DFT results

When a neutral Fe vacancy (site 2 of 3) in Fe3Co (I4/mmm) (32-atom cell, Fe-rich) is calculated with SevenNet-0 (machine-learned potential), the ΔEf is 1.4 eV. When SnPb5S3TeSe2 (#8) is calculated with HSE06, the theoretical E_gap is 0.8 eV. We ran SevenNet-0 (machine-learned potential) on Ba5Ca (#189) and found that its volume per atom is 61 Å^3/atom. When Pd2CdIn5 (#38) is calculated with N12 (remark: doubtful: it relaxed to a cell whose proportions differ from the given one's by over 8%), the theoretical E_gap is 0.0 eV.